Computed values

SiH3SiH2(ads) on Br-precovered Mo(110) with an Br areal density of 6.2 × 10^14 cm⁻² (A = 1.12 nm²) was studied in rev-vdW-DF2 (remark: an adsorbed state may be short-lived), where its smallest bond length between Si of the adsorbate and Mo of the surface equals 2.49 angstrom, its smallest bond length between H of the adsorbate and Mo of the surface equals 1.81 angstrom, its max. Si-H bond length (adsorbate) equals 1.72 angstrom and its Si–Si bond distance in the adsorbate equals 2.66 angstrom.

SiH3Br adsorbed on the (110) facet of Mo3Si with Si as the terminating layer was studied in rev-vdW-DF2 (remark: some starts fell apart, so it may be short-lived), where its smallest bond length between Si of the adsorbate and Mo of the surface equals 2.60 angstrom, its shortest Si_ads–Si_surf distance equals 2.70 angstrom, its smallest bond length between H of the adsorbate and Mo of the surface equals 1.82 angstrom, its max. Si-H bond length (adsorbate) equals 1.71 angstrom and its intramolecular Si–Br bond length of the adsorbed species equals 2.33 angstrom.